formula & symmetry & system & theory & remark & result \\
\hline
GaRuMo6 & Pm-3, no. 200 & (100) slab & the study of adsorption in HSE06 (starting from r2SCAN's structures) & - & energy of hydrogen adsorption with the Heyd–Scuseria–Ernzerhof (HSE06) functional -1.101 eV \\
CuGePS & R3m & (11-20) surface & the study of adsorption in HSE06 (starting from r2SCAN's structures) & - & energy of hydrogen adsorption with the Heyd–Scuseria–Ernzerhof (HSE06) functional -0.19 eV \\
magnesium indium telluride & I-4, no. 82 & (110) slab & the study of adsorption in HSE06 (starting from r2SCAN's structures) & - & energy of hydrogen adsorption with the Heyd–Scuseria–Ernzerhof (HSE06) functional 0.58 eV \\
HfSc2N3 & P-3m1, no. 164 & (11-22) slab & the study of adsorption in HSE06 (starting from r2SCAN's structures) & - & energy of hydrogen adsorption with the Heyd–Scuseria–Ernzerhof (HSE06) functional -1.47 eV; energy of sulfur adsorption with the Heyd–Scuseria–Ernzerhof (HSE06) functional -3.89 eV; E_ads(H) − E_ads(S) (HSE06) 2.42 eV \\
Pt4Hf & P4/mmm, no. 123 & (115) slab & the study of adsorption in HSE06 (starting from r2SCAN's structures) & - & energy of hydrogen adsorption with the Heyd–Scuseria–Ernzerhof (HSE06) functional -0.89 eV; energy of sulfur adsorption with the Heyd–Scuseria–Ernzerhof (HSE06) functional -2.03 eV; E_ads(H) − E_ads(S) (HSE06) 1.14 eV \\
Zr3S & Cmcm, no. 63 & (010) slab & the study of adsorption in HSE06 (starting from r2SCAN's structures) & - & energy of hydrogen adsorption with the Heyd–Scuseria–Ernzerhof (HSE06) functional -1.36 eV \\
Ti5ZrN6 & C2/m, no. 12 & (131) slab & the study of adsorption in HSE06 (starting from r2SCAN's structures) & - & energy of hydrogen adsorption with the Heyd–Scuseria–Ernzerhof (HSE06) functional -0.15 eV; energy of chlorine adsorption with the Heyd–Scuseria–Ernzerhof (HSE06) functional -2.23 eV; E_ads(H) − E_ads(Cl) (HSE06) 2.07 eV \\
Sb2TeSe2 & R-3m, no. 166 & (0001) slab & the study of adsorption in HSE06 (starting from r2SCAN+rVV10's structures) & - & energy of hydrogen adsorption with the Heyd–Scuseria–Ernzerhof (HSE06) functional 0.97 eV \\
tricalcium uranate & R-3, no. 148 & (01-12) slab & the study of adsorption in HSE06 (starting from r2SCAN's structures) & - & energy of hydrogen adsorption with the Heyd–Scuseria–Ernzerhof (HSE06) functional -0.98 eV \\
Ti6CN & P-31c & (2-1-12) surface & the study of adsorption in HSE06 (starting from r2SCAN's structures) & on one of two sides that nearly tie & energy of hydrogen adsorption with the Heyd–Scuseria–Ernzerhof (HSE06) functional -1.54 eV \\
1T-zirconium disulphide & - & (0001) slab, slab: large & the study of adsorption in HSE06 (starting from r2SCAN+rVV10's structures) & at this coverage & energy of hydrogen adsorption with the Heyd–Scuseria–Ernzerhof (HSE06) functional 0.97 eV \\
spinel Zr2CuS4 & - & (100) slab & the study of adsorption in HSE06 (starting from r2SCAN's structures) & on one of two sides that nearly tie & energy of hydrogen adsorption with the Heyd–Scuseria–Ernzerhof (HSE06) functional 0.44 eV \\
Li5GeP3 & C2/c & (100) surface & the study of adsorption in HSE06 (starting from r2SCAN's structures) & at this coverage & energy of hydrogen adsorption with the Heyd–Scuseria–Ernzerhof (HSE06) functional -0.03 eV; E_ads(H) − E_ads(S) (HSE06) 0.55 eV \\
Pd6S & P-31c, no. 163 & (0001) slab & the study of adsorption in HSE06 (starting from r2SCAN's structures) & - & energy of hydrogen adsorption with the Heyd–Scuseria–Ernzerhof (HSE06) functional -0.88 eV; energy of sulfur adsorption with the Heyd–Scuseria–Ernzerhof (HSE06) functional -1.487 eV; E_ads(H) − E_ads(S) (HSE06) 0.61 eV \\
Cd4RbAs3 & R-3m, no. 166 & (10-14) slab & the study of adsorption in HSE06 (starting from r2SCAN's structures) & at this coverage & energy of hydrogen adsorption with the Heyd–Scuseria–Ernzerhof (HSE06) functional 0.514 eV; HSE06 adsorption energy difference E_ads(H) − E_ads(CO) 0.57 eV \\
barium disulfide & C2/c, no. 15 & (10-1) slab & the study of adsorption in HSE06 (starting from r2SCAN+rVV10's structures) & - & energy of hydrogen adsorption with the Heyd–Scuseria–Ernzerhof (HSE06) functional 0.73 eV \\
Zr3O & P6322 & (11-21) surface & the study of adsorption in HSE06 (starting from r2SCAN's structures) & on one of two sides that nearly tie & energy of hydrogen adsorption with the Heyd–Scuseria–Ernzerhof (HSE06) functional -1.35 eV \\
Heusler Ni2TiGa & Fm-3m & (110) surface & the study of adsorption in HSE06 (starting from r2SCAN's structures) & - & energy of hydrogen adsorption with the Heyd–Scuseria–Ernzerhof (HSE06) functional -0.97 eV; energy of nitrogen adsorption with the Heyd–Scuseria–Ernzerhof (HSE06) functional -1.94 eV; E_ads(H) − E_ads(N) (HSE06) 0.96 eV \\
Mo6CsSe7 & R-3, no. 148 & (10-11) slab & the study of adsorption in HSE06 (starting from r2SCAN's structures) & at this coverage & energy of hydrogen adsorption with the Heyd–Scuseria–Ernzerhof (HSE06) functional 0.02 eV; OH adsorption energy (HSE06) 0.388 eV; HSE06 adsorption energy difference E_ads(H) − E_ads(OH) -0.37 eV \\
HfSrSb2 & R-3m, no. 166 & (10-14) slab & the study of adsorption in HSE06 (starting from r2SCAN's structures) & - & energy of hydrogen adsorption with the Heyd–Scuseria–Ernzerhof (HSE06) functional 0.55 eV; energy of sulfur adsorption with the Heyd–Scuseria–Ernzerhof (HSE06) functional -0.78 eV; E_ads(H) − E_ads(S) (HSE06) 1.33 eV \\
Cu3PdSm4 & Pmm2, no. 25 & (001) slab & the study of adsorption in HSE06 (starting from r2SCAN's structures) & - & energy of hydrogen adsorption with the Heyd–Scuseria–Ernzerhof (HSE06) functional -0.59 eV; CO adsorption energy (HSE06) -1.514 eV; HSE06 adsorption energy difference E_ads(H) − E_ads(CO) 0.92 eV \\
Ti4AlN3 MAX phase & - & (10-10) slab & the study of adsorption in HSE06 (starting from r2SCAN's structures) & - & energy of hydrogen adsorption with the Heyd–Scuseria–Ernzerhof (HSE06) functional -0.82 eV; OH adsorption energy (HSE06) -1.768 eV; HSE06 adsorption energy difference E_ads(H) − E_ads(OH) 0.94 eV \\
CdAuAg3 & P21/m, no. 11 & (010) slab & the study of adsorption in HSE06 (starting from r2SCAN's structures) & - & energy of hydrogen adsorption with the Heyd–Scuseria–Ernzerhof (HSE06) functional 0.15 eV; energy of chlorine adsorption with the Heyd–Scuseria–Ernzerhof (HSE06) functional -0.66 eV; E_ads(H) − E_ads(Cl) (HSE06) 0.81 eV \\
Cs2GeTe4 & Pnma & (101) surface & the study of adsorption in HSE06 (starting from r2SCAN+rVV10's structures) & at this coverage & energy of hydrogen adsorption with the Heyd–Scuseria–Ernzerhof (HSE06) functional 0.63 eV \\